DFT results

amorphous InGaZnO4 (cooled at 270 K/ps), In atom (bonded to 5 O; 3.40 Å from the defect) at interstitial H (charge -1; as a hydroxyl; nearest metals Zn at 2.6 Å, In at 2.6 Å, In at 2.7 Å, Ga at 3.0 Å and In at 3.4 Å) / HSE06 on r2SCAN geometries (remark: such values missed their lab check, which had only other elements; a learned potential made the glass; metals trap two of the electrons, and in HSE06 such forms are almost never as stable as charge +1) / ¹¹⁵In NQCC (C_Q) -289 MHz